Compound & System & Functional & Remark & Result \\
\hline
SnO2 (P42/mnm) heavily doped with Se to 1.7×10²¹ cm⁻³ (3.12% substitution of O) & q = 0 dopants in a periodic supercell, undoped-host r2SCAN lattice parameters, site symmetry Cs, scalar-relativistic & LAK on r2SCAN geometries & not checked against measurements; another form is close in energy, and other methods may prefer it & band velocity relative to the undoped band's (corrected for the array's band folding, conduction band, at the level that one electron per dopant would reach) 0.97; spectral weight kept by the unfolded band (conduction band, at the level that one electron per dopant would reach) 93 %; share of the band on Se (conduction band, at the level that one electron per dopant would reach) 2.4 %; share of the band on the replaced atom before doping (conduction band, at the level that one electron per dopant would reach) 1.4 % \\
wurtzite CdSe (P63mc) with Br on 6.25% of the Se sites (1.1×10²¹ cm⁻³) & periodic array of neutral dopants, at the undoped r2SCAN+rVV10 lattice, no spin-orbit coupling & r²SCAN & not checked against measurements & band velocity relative to the undoped band's (corrected for the array's band folding, at the Fermi surface) 0.99; spectral weight kept by the unfolded band (at the Fermi surface) 95 %; share of the band on Br (at the Fermi surface) 3.8 %; share of the band on the replaced atom before doping (at the Fermi surface) 3.4 % \\